Calculated properties

GGA-PBEsol gives Ni3Ti-type HfPd₃ a lowest q = 0 optical phonon frequency ν_opt (minus sign if imaginary) of 70.51 cm^-1. GGA-PBEsol predicts that ordered RhAl₀.₆₂₅Ga₀.₃₇₅ [R3] has a lowest q = 0 optical phonon frequency ν_opt (minus sign if imaginary) of 121.3 cm^-1. MACE-MPA-0 (machine-learned potential) gives Sc5C [R-3m] a lowest q = 0 optical phonon frequency ν_opt (minus sign if imaginary) of 57.96 cm^-1. SevenNet-l3i5 (machine-learned potential) gives ordered Sn₀.₅Ge₀.₅S [P4/mmm] a lowest q = 0 optical phonon frequency ν_opt (minus sign if imaginary) of -160.0 cm^-1. SevenNet-0 (machine-learned potential) gives PdCo₂AsTe [P2₁/m] a lowest q = 0 optical phonon frequency ν_opt (minus sign if imaginary) of 58.61 cm^-1. PET-MAD-S 1.6+D3(BJ) (machine-learned potential) predicts that HfNAt [Pmmn] has a lowest q = 0 optical phonon frequency ν_opt (minus sign if imaginary) of 30.63 cm^-1. PET-MAD-S 1.6+D3(BJ) (machine-learned potential) predicts that AlNbF₈ [Amm2] has a lowest q = 0 optical phonon frequency ν_opt (minus sign if imaginary) of -33.54 cm^-1. rev-vdW-DF2 predicts that LaFAt2 [R3m] has a lowest q = 0 optical phonon frequency ν_opt (minus sign if imaginary) of 49.39 cm^-1. GGA-PBEsol predicts that Y3Tl [Pm-3m] (+1.5% biaxial strain in the (111) plane, other dimensions held) has a lowest q = 0 optical phonon frequency ν_opt (minus sign if imaginary) of 79.36 cm^-1. MACE-MPA-0 (machine-learned potential) predicts that MgGaB₄ [Immm] has a lowest q = 0 optical phonon frequency ν_opt (minus sign if imaginary) of 11.79 cm^-1. SevenNet-l3i5 (machine-learned potential) predicts that Ru₂RhNi₂Ga₅ [R-3m] has a lowest q = 0 optical phonon frequency ν_opt (minus sign if imaginary) of 54.60 cm^-1. rigid-ion Morse (force field) predicts that BaEr₂MnO₅ [Immm] has a lowest q = 0 optical phonon frequency ν_opt (minus sign if imaginary) of 64.15 cm^-1. MACE-MPA-0 (machine-learned potential) predicts that Y₄O₃ [I4/mmm] has a lowest q = 0 optical phonon frequency ν_opt (minus sign if imaginary) of 118.3 cm^-1. SevenNet-l3i5 (machine-learned potential) predicts that V6MnCo [Pm-3] has a lowest q = 0 optical phonon frequency ν_opt (minus sign if imaginary) of 153.2 cm^-1. GGA-PBEsol predicts that a free-standing 2D crystal of As₅P (ε_biax = +3% in plane) has a lowest q = 0 optical phonon frequency ν_opt (minus sign if imaginary) of 23.58 cm^-1. r²SCAN gives La₂Rh₄GaAl₃ [P-4m2] a lowest q = 0 optical phonon frequency ν_opt (minus sign if imaginary) of 51.54 cm^-1. PET-OMAD-S (machine-learned potential) predicts that LiCd₃Ta₂Pd₁₈ [I4mm] has a lowest q = 0 optical phonon frequency ν_opt (minus sign if imaginary) of 62.34 cm^-1. MACE-MPA-0 (machine-learned potential) gives ordered SrS₀.₈Se₀.₂ [C2/m] a lowest q = 0 optical phonon frequency ν_opt (minus sign if imaginary) of 73.37 cm^-1. PET-OMat-S (machine-learned potential) predicts that SbPSe [P4/nmm] has a lowest q = 0 optical phonon frequency ν_opt (minus sign if imaginary) of -279.5 cm^-1. BEEF-vdW predicts that Pd₃CuO [Pm-3m] has a lowest q = 0 optical phonon frequency ν_opt (minus sign if imaginary) of 88.64 cm^-1. PET-OMat-S (machine-learned potential) gives V₂Co₃ [Cmcm] a lowest q = 0 optical phonon frequency ν_opt (minus sign if imaginary) of 95.42 cm^-1. GGA-PBEsol gives cubic cesium titanium iodide a lowest q = 0 optical phonon frequency ν_opt (minus sign if imaginary) of 21.66 cm^-1 and an extraordinary minus ordinary refractive index of 0.000. PET-OMat-S (machine-learned potential) predicts that Ba₂Co₃Sb₂O₂ [I4/mmm] (remark: doubtful: it relaxed to a cell whose proportions differ from the given one's by over 8%) has a lowest q = 0 optical phonon frequency ν_opt (minus sign if imaginary) of 68.17 cm^-1. PET-OMat-S (machine-learned potential) predicts that UIr₃B₂ [P6/mmm] (under uniaxial strain of +1.5% in the [0001] direction, other dimensions fixed) has a lowest q = 0 optical phonon frequency ν_opt (minus sign if imaginary) of 57.80 cm^-1.